{"compound": "V2Ag2C", "space_group": "P-3m1", "method": "r2SCAN", "average volume per atom [A^3/atom]": 13.5}
{"compound": "Mn3In2Cl8", "space_group": "C2/m", "method": "r2SCAN+rVV10", "average volume per atom [A^3/atom]": 25.3}
{"compound": "La2AlRhO6", "space_group": "R-3", "method": "r2SCAN", "mass density [g cm⁻³]": 7.17, "cohesive energy [eV atom⁻¹]": 6.38}
{"compound": "Ta3VP4", "space_group": "Pmm2", "system": "(013) surface", "method": "PBEsol", "surface formation energy [J m-2]": 2.59}
{"compound": "B2 TiRu(110) surface", "space_group": "Pm-3m", "method": "r2SCAN", "surface formation energy [J m-2]": 2.81}
{"compound": "BaHfSb2", "space_group": "R-3m", "method": "r2SCAN+rVV10", "calculated band gap [eV]": 0.00}
{"compound": "Tm2BeO4", "space_group": "Pnma", "method": "r2SCAN", "remark": "4f levels left out", "calculated band gap [eV]": 4.75}
{"compound": "WSeS", "space_group": "P-3m1", "method": "r2SCAN+D4", "average volume per atom [A^3/atom]": 19.5}
{"compound": "Ga4SnO8", "space_group": "C2/m", "method": "r2SCANh", "calculated minimum direct band gap [eV]": 3.94, "calculated energy gap including spin-orbit interaction [eV]": 3.91, "mass density [g cm⁻³]": 5.87, "decomposition energy (negative if stable) [meV/atom]": 10}
{"compound": "Zr3Ta2Ga3C(11-20) surface", "space_group": "P63/mcm", "method": "PBEsol", "WF [eV]": 4.38}
{"compound": "Al3TaN4", "space_group": "P63mc", "method": "r2SCAN", "net magnetic moment μ [μ_B/atom]": 0.00}
{"compound": "Sr6Nb2O11", "space_group": "P1", "system": "interstitial O", "method": "r2SCAN+rVV10", "O binding energy (one added atom) [eV]": -0.17, "relaxation volume Ω_rel of an interstitial oxygen atom [Å³]": 4.1, "O-induced change in net cell magnetic moment (one atom added) [Bohr magnetons]": 0.00}